the tetragonal Ti₅RuFe₄(110) surface [#123] (6.3 Å film) was studied in r²SCAN (remark: doubtful), where its electron work function equals 4.60 eV.
Within r2SCAN+SOC, the tetragonal Hf₂RhAu₃(110) surface [#99] (9.8 Å film) is found to have an electron work function of 4.61 eV.
the trigonal Mn₆CN₂(112̄0) surface [#162] (4.7 Å film) was studied in HSE (remark: doubtful), where its electron work function equals 3.21 eV.
the orthorhombic ScHfAg(001) surface [#62] (6.0 Å film) was studied in HSE03, where its electron work function equals 3.62 eV.
Within r2SCAN+SOC, the tetragonal LiPdH(110) surface [#123] (3.9 Å film) is found to have an electron work function of 4.39 eV.
Within HSEsol, the (100) surface of SrMg2Zn2 [I4/mmm] (6.6 Å film) is found to have an electron work function of 3.23 eV.
the monoclinic La₅YAs₆(010) surface [#12] (12.8 Å film) was studied in DFT-LDA (remark: doubtful), where its electron work function equals 3.41 eV.
Within r²SCAN, the tetragonal MgScZr₂(110) surface [#99] (6.7 Å film) is found to have an electron work function of 3.50 eV.